Simulation summary

[revTPSS] AlBN2 in #25, at 4 GPa: directionally averaged hole effective mass (harmonic mean) = 1.180 m_0
[WC] SnSi5C6 in #146, -3% uniaxial strain along [0001]: directionally averaged hole effective mass (harmonic mean) = 0.747 m_0
[MS2] ordered TiGe0.5Si0.5O4 in #82 (remark: doubtful): directionally averaged hole effective mass (harmonic mean) = 1.640 m_0
[DFT-HSE06] AgC2N3 in #63, +2% uniaxial strain along [001], other dimensions held (remark: doubtful): directionally averaged hole effective mass (harmonic mean) = 1.395 m_0
[DFT-r2SCAN] Ba2HgS3 in Pnma: directionally averaged hole effective mass (harmonic mean) = 0.758 m_0
[DFT-r2SCAN] Ga2AlP3 in #8, at 1 GPa: directionally averaged hole effective mass (harmonic mean) = 0.334 m_0
[r2SCAN+D3(BJ)] cyclododecasulfur (S), at 4.5 GPa: directionally averaged hole effective mass (harmonic mean) = 0.994 m_0
[HLE17] CsNaTlPO4 in I-4 (remark: doubtful): directionally averaged hole effective mass (harmonic mean) = 8.180 m_0